Calculations on the strontium-hydrogen pair (Sr_Hf–H_i) in m-hafnium oxide (charge -1, C1 symmetry, atom: the defect's H, with 1 O, 1 Hf and 1 Sr as neighbours) with r2SCAN yield an Einstein wavenumber ν̃_E in the stiffest direction with the remaining atoms held fixed of 3509 cm-1, a middle principal Einstein frequency of the atom with the rest of the lattice held fixed of 849 cm-1 and a single-atom vibrational frequency in the softest direction with all other atoms frozen of 644 cm-1.
With r2SCAN+rVV10//rev-vdW-DF2, we obtain for Mo(cyclo-CCHCHCHCH)* → Mo* + cyclo-CCHCHCHCH* on Mo(110) (remark: this method puts whole depositions too far uphill) a surface reaction energy ΔE, each adsorbate in its own cell of -0.11 eV.
Calculations on the solution-phase process SiF3(N(SiH3)2) + H2O → SiF3(OH) + SiH3(NHSiH3) (solvent: water) (undissociated molecules at 1 mol/L in pure water, no explicit solvent) with LC-ωPBE-D3(BJ)/SMD//B3LYP-D4 (remark: checked against only a few measurements) yield a ΔrG(25 °C) of -33.6 kJ mol⁻¹.
Calculations on atomic Si adsorbed on Si-terminated hexagonal MoSi2(10-11) with rev-vdW-DF2 yield a minimum Si-Si bond length between adsorbate and surface of 2.40 angstrom and a nearest surface Mo distance from adsorbate Si of 2.88 angstrom.
Calculations on a Cl atom (bonded to Al; accepting an H bond from N; one of 3 alike) of intact adsorbed AlCl3 on (0001) face of AlN with three quarters of its outermost aluminum atoms bound to NH2 and the remainder to NH3 (coverage 1.00 per nm²) with r2SCAN+rVV10 (remark: the slab has an unscreened polarization field) yield a bonded Cl–Al distance of 2.32 angstrom, a H···acceptor distance of the hydrogen bond accepted from N of 2.11 angstrom and a height above the topmost non-hydrogen atom of the adsorbate-free surface of 2.5 angstrom.
Calculations on the reaction O-H* + AlEt3 → O-AlEt2* + C2H6 (AlEt3 = triethylaluminium) on methylated amorphous SiO2 (a model of SiOCH), with 2.8 Si-CH3 and 1.4 OH per nm² (1.45 nm² cell, gas at 10 Pa) with transition-state theory on r2SCAN+rVV10 (remark: not checked against measurements; one patch of a glass that a learned potential made; the slab may have a lower form) yield an Arrhenius activation energy for desorption of the gaseous product at 250 °C of 0.37 eV, a log10 of the attempt frequency for desorption of the volatile product in s⁻¹ at 250 °C of 14.9 and a log10 k in s⁻¹ for the product desorption step at 250 °C of 11.4.
Calculations on the conversion of adsorbed NH2 and adsorbed oxygen into adsorbed NH and adsorbed OH on Co/Si-terminated CoSi2(110) with RPBE//rev-vdW-DF2 (remark: not checked against measurements) yield a surface reaction energy ΔE, each adsorbate in its own cell of 0.69 eV.
With HSE06 on r2SCAN geometries, we obtain for a Zn atom (bonded to 3 O; to 4 O without the defect; 2.89 Å from the defect) at interstitial H (charge +1; as a hydroxyl; nearest metals Zn at 2.4 Å, Zn at 2.5 Å, Zn at 2.6 Å, Zn at 2.8 Å and Zn at 2.9 Å) in amorphous 1:3:6 indium-gallium-zinc oxide (remark: such values missed their lab check; a learned potential made the glass; includes a lasting rearrangement of the glass) a ⁶⁷Zn NQCC (C_Q) of 55.2 MHz.